{"formula": "SnCsFBr2", "sg": "P21/m, #11", "case": "pressurized to 6 GPa", "xc": "DFT-HSE06", "calculated band-gap energy [eV]": 3.7}
{"formula": "Ga2CS", "sg": "I-42d, #122", "case": "(100)-plane biaxial strain: -3.6%", "xc": "HSEsol", "calculated band-gap energy [eV]": 2.1}
{"formula": "nickel trialuminide", "sg": "C2/m, #12", "case": "under uniaxial strain of +2% in the [100] direction", "xc": "DFT-HSE06", "remark": "doubtful: it relaxed to a cell whose proportions differ from the given one's by over 8%", "softest optical mode frequency at q = 0 (negative if unstable) [1/cm]": 98.68}
{"formula": "CsBiSTe", "sg": "R3m", "xc": "vdW-DF3-opt2", "formation energy per atom [eV atom⁻¹]": -0.8}